First-principles data

C₂N₃Ta₄W in P3m1, trigonal, neutral vacant tungsten site, 40-atom cell by r2SCAN meta-GGA => average outward displacement of the defect's nearest neighbors 0.116 Å, largest atomic shift in the host crystal 0.169 Å
F₃Li₂Rb in I4/mmm, tetragonal, neutral vacant lithium site, 30-atom cell by r2SCAN meta-GGA => average outward displacement of the defect's nearest neighbors 0.191 Å, largest atomic shift in the host crystal 0.320 Å
CoPdSi in P4/nmm, tetragonal, neutral silicon on the palladium site, 24-atom cell by r2SCAN meta-GGA => average outward displacement of the defect's nearest neighbors 0.037 Å, largest atomic shift in the host crystal 0.241 Å
MoSe₈TaW₂ in P6̄m2, hexagonal, neutral vacant selenium site (site 2 of 4), 36-atom cell by r2SCAN+rVV10 => average outward displacement of the defect's nearest neighbors -0.070 Å, largest atomic shift in the host crystal 0.076 Å
Al₅GaP₆ in P31m, trigonal, neutral vacant aluminum site (site 1 of 2), 36-atom cell by r2SCAN meta-GGA => average outward displacement of the defect's nearest neighbors -0.003 Å, largest atomic shift in the host crystal 0.079 Å
Pb2Cd6Se5Te3 in P1, neutral Cd-on-Te antisite (site 3 of 3), 32-atom cell by r2SCAN meta-GGA => average outward displacement of the defect's nearest neighbors -0.036 Å, largest atomic shift in the host crystal 1.370 Å
Nb₂Pt₃S₆Se₄ in P3m1, trigonal, neutral vacant sulfur site (site 1 of 6), 45-atom cell by r2SCAN+D3(BJ) => average outward displacement of the defect's nearest neighbors 0.380 Å, largest atomic shift in the host crystal 0.417 Å
CoGe₄Pd in R3̄m, rhombohedral, neutral palladium on the cobalt site, 24-atom cell by r2SCAN meta-GGA => average outward displacement of the defect's nearest neighbors 0.106 Å, largest atomic shift in the host crystal 0.121 Å
Fe3Al5 in P4/mmm, neutral Fe vacancy (site 1 of 2), 32-atom cell by DFT (PBEsol) => average outward displacement of the defect's nearest neighbors -0.064 Å, largest atomic shift in the host crystal 0.079 Å
AgAl₃Ta₂ in P6₃/mmc, hexagonal, neutral vacant silver site, 36-atom cell by r2SCAN meta-GGA => average outward displacement of the defect's nearest neighbors -0.210 Å, largest atomic shift in the host crystal 0.232 Å
ordered Cd₀.₅Hg₀.₅S in I4̄2d, tetragonal, neutral vacant sulfur site, 32-atom cell by r2SCAN meta-GGA => average outward displacement of the defect's nearest neighbors -0.145 Å, largest atomic shift in the host crystal 0.817 Å
MgSc2Hf in R-3m, neutral Mg vacancy, 36-atom cell by r2SCAN meta-GGA => average outward displacement of the defect's nearest neighbors 0.002 Å, largest atomic shift in the host crystal 0.037 Å